clean (111) surface of rhodium, surface Rh atom (bonded to 9 Rh, and to N and Al of the adsorbate; 0.2 Å above the adsorbate-free surface's top heavy atom; one of 3 alike) beside intact adsorbed Al(NMe2)3, coverage = 1.01/nm2 | r²SCAN+rVV10 | min. Rh-Rh bond distance: 2.63 Å | longest Rh–Rh bond length: 2.85 Å | Rh–N bond length to the adsorbate: 2.23 Å | Rh–Al bond length to the adsorbate: 2.50 Å
β-Si3N4(10-10) surface bearing 4.5 NH2 and 4.5 NH per nm², with 0.8 HCl per nm² adsorbed, removal of one surface atom as NH3(g), 1.32 nm² supercell | HSE06//r²SCAN+rVV10 (remark: not checked against measurements; an upper bound) | E_removal (easiest site found, any ligands from the surface): 1.17 eV
breaking of the Si-O bond in a cluster model of SiO2, Si(OH)3-OSiH3, on reaction with H3PO4 in the aqueous phase, microsolvated by 3 extra waters, 1 mol/L etchant, associative route | ωB97M-V/SMD//B3LYP-D4 (remark: this method missed its lab check) | Gibbs free energy of association of the separated reactants into the reactant complex at 25 °C: 15.0 kJ mol⁻¹
reaction AlCpCl2* → AlCl2* + (Cp)* on Al/Cu-terminated η2-CuAl(001) (axes b < c < a) | optB88-vdW//rev-vdW-DF2 (remark: the same calculation in rev-vdW-DF2 missed its lab check) | reaction barrier measured from the adsorbed reactant: 0.70 eV | transition-state energy referenced to the vapour-phase reactant: -1.70 eV
bare Ge(100), with buckled dimers (p(2×2)), C atom (bonded to 3 H and C; one of 4 alike) of intact adsorbed Si(OEt)4, coverage 0.78 per nm² | PBEsol ΔSCF on r²SCAN+rVV10 geometries (remark: not checked against measurements) | C 1s XPS binding-energy shift relative to C bonded to 3 H and C in gaseous TEOS: -0.59 eV
bond scission of adsorbed HCOOH that gives COOH* and H* on iridium (100) | harmonic transition-state theory on optB88-vdW//rev-vdW-DF2 (remark: the same calculation in rev-vdW-DF2 missed its lab check on barriers) | log₁₀ of the forward rate constant kf (s⁻¹) at 200 °C: 8.3 | log₁₀ of the forward rate constant kf (s⁻¹) at 300 °C: 9.0 | log₁₀ of the forward rate constant kf (s⁻¹) at 400 °C: 9.5 | log10 of the reverse rate coefficient in s⁻¹ per surface site at 300 °C, for unit coverages of the reacting species: 1.2 | log10 γ at 300 °C, γ = reaction probability per gas-surface collision: -0.3
aqueous half-reaction [WO2F(OH)2(H2O)]⁻ + H⁺ + e⁻ ⇌ [WOF(OH)3]⁻ + H2O | LC-ωPBE-D3(BJ)/SMD//B3LYP-D4 with no outer waters (remark: the same calculation in ωB97M-V/SMD missed its lab check; the method's mean absolute error on like measurements is 0.44 V) | E°_red (vs. SHE): -0.27 V
gaseous Co(CO)2(NO)(NCMe), name: (acetonitrile)dicarbonyl(nitrosyl)cobalt | ωB97M-V//ωB97X-D3(BJ) (remark: spin-contaminated) | Co 3d component of the MO hosting the attached electron after dissociation of the anion: 85 % | Co 4s component of the MO hosting the attached electron after dissociation of the anion: 10 % | spatial extent (rms radius) of the excess-electron orbital in the fragmented anion: 1.0 Å
cubic GaAs (F-43m, cubic), Bi on As's site at the Ga core of the perfect 60° dislocation, Burgers vector 1/2⟨110⟩, line along ⟨110⟩, glide plane (111), core structure: glide set, with a 5/7 ring and a single period, one defect per 16.0 Å of line | HSE06 on r²SCAN geometries (remark: not checked against measurements) | lowest-formation-energy charge state in the dislocation core, EF at midgap: 0.00 e | thermodynamically stable defect charge state in bulk, midgap Fermi level: 0.00 e
Sn substituting for Ti at the (113) twin boundary in C54 TiSi2, one solute atom per 0.72 nm², with a the shortest axis and c the longest | RPBE (remark: not checked against measurements; the fracture surfaces are metastable) | change in ideal work of separation per segregant atom, Rice-Wang thermodynamic model, segregant at its most favourable site on either fracture surface (negative if embrittling): -2.45 eV
amorphous In-Ga-Zn-O (In:Ga:Zn = 4:1:1), Zn atom (neighbours O at 1.93, 1.95 and 2.07 Å; H at 1.68 Å; nearest metal Ga at 3.03 Å; 1.68 Å from the defect) at an O vacancy holding one H (charge -1; as H on metal; the missing O was bonded to 2 In, 1 Ga and 1 Zn; nearest metals In at 1.7 Å, Ga at 1.8 Å, Zn at 2.3 Å, In at 2.5 Å and Zn at 3.8 Å) | DFT-r2SCAN (remark: not checked against measurements; a learned potential made the glass; metals trap two of the electrons, and in HSE06 such forms are almost never as stable as charge +1; without the cell's charged background, about 0.2 eV higher per unit of positive charge; with the core hole its sign may differ) | Zn 1s binding energy shift without final-state effects, relative to the Zn average in the defect-free film: 0.14 eV | initial-state ΔBE(Zn 1s) vs. the same atom without the defect: 0.34 eV
the reaction TiCpCl3* → TiCpCl2* + Cl* on Al-terminated Al3Ti(110) precovered with 5.0 C2H5 per nm², 1.4 nm² cell | harmonic transition-state theory on RPBE//rev-vdW-DF2 (remark: the program warned about an electronic state; the layer rearranges into a higher form than its reference, and a lower one may exist; may be too fast, as any rise to the separated fragments isn't counted) | log10 γ (reaction probability per gas-phase collision with the surface, no blocking by the layer, 300 °C): -18.4